Calculated properties

lithium silver fluoride LiAgF6 (R-3) by r²SCAN shifted to the HSE06 gap => n(0) 1.99, high-frequency dielectric constant 3.98, n(589 nm) 2.12, long-wavelength refractive-index anisotropy 0.028, birefringence Δn at 589 nm 0.037, reciprocal dispersive power 10
RbBiSiS4 (P2_1/c) by r²SCAN shifted to the HSE06 gap + spin-orbit coupling => n(0) 2.53, high-frequency dielectric constant 6.39, n(589 nm) 2.85, long-wavelength refractive-index anisotropy 0.179, birefringence Δn at 589 nm 0.301, direct absorption onset at α = 1 μm⁻¹ 2.41 eV
lithium lead tin chloride Li2PbSnCl6 (R3) by r²SCAN+rVV10 shifted to the HSE06 gap => n(0) 2.00, high-frequency dielectric constant 4.00, n(589 nm) 2.06, long-wavelength refractive-index anisotropy 0.024, birefringence Δn at 589 nm 0.029, reciprocal dispersive power 21
Ag2GaBO4 (I-4) by r²SCAN shifted to the HSE06 gap => n(0) 2.02, high-frequency dielectric constant 4.06, n(589 nm) 2.09, long-wavelength refractive-index anisotropy 0.016, birefringence Δn at 589 nm 0.021, direct absorption onset at α = 1 μm⁻¹ 2.59 eV
BaPd(PO4)2 (R-3) by r²SCAN shifted to the HSE06 gap => n(0) 2.07, high-frequency dielectric constant 4.28, n(589 nm) 2.19, long-wavelength refractive-index anisotropy 0.026, birefringence Δn at 589 nm 0.034, reciprocal dispersive power 10
C7H5NO5Pb (P2_1/c) by r²SCAN+rVV10 shifted to the HSE06 gap => n(0) 1.87, high-frequency dielectric constant 3.49, n(589 nm) 1.92, long-wavelength refractive-index anisotropy 0.377, birefringence Δn at 589 nm 0.432, reciprocal dispersive power 22
C12H19Cl3O3Si2 (P-1) by r²SCAN+rVV10 shifted to the HSE06 gap => n(0) 1.70, high-frequency dielectric constant 2.87, n(589 nm) 1.73, long-wavelength refractive-index anisotropy 0.173, birefringence Δn at 589 nm 0.195, reciprocal dispersive power 32
CeUO5 (C2/c) by r²SCAN shifted to the HSE06 gap + spin-orbit coupling => n(0) 2.20, high-frequency dielectric constant 4.86, n(589 nm) 2.31, long-wavelength refractive-index anisotropy 0.258, birefringence Δn at 589 nm 0.289, reciprocal dispersive power 14